- wurtzite GaN, complex formed by beryllium in an interstitial position and iron on the gallium site (Be$_{i}$–Fe$_{Ga}$), charge +2, spin 5/2, about Cs symmetry, nucleus: Ga with 4 N at 1.93 to 1.95 Å, 3.2 Å from the atom with the most spin: PBEsol on HSE06 geometries nuclear quadrupole coupling constant (NQCC) of gallium-69 -5.35 MHz, spin density integrated over the atom's Voronoi cell 0.017 electrons